AlBe₄AsPo₄ in #160 (temperature: 300) was studied in Boltzmann equation in PET-MAD, on a structure that the potential relaxed and DFT didn't, where its κC/(κP + κC) at 300 K (phonon BTE, ML potential) equals 0.00 %, its MLIP-BTE ratio of four-phonon to total scattering for heat-conducting modes at T = 300 K equals 13.0 %, its MFP below which phonons contribute 50% of κ_lat at 300 K (ML potential, BTE) equals 140.6 nm, its lattice contribution to the a-axis thermal conductivity at 300 K (MLFF + BTE) equals 41.26 W/m·K, its κ_lat along the b axis at 300 K from the phonon Boltzmann equation with a machine-learned potential equals 41.26 W/m·K and its κph ∥ c (300 K, BTE, ML potential) equals 20.13 W/m·K.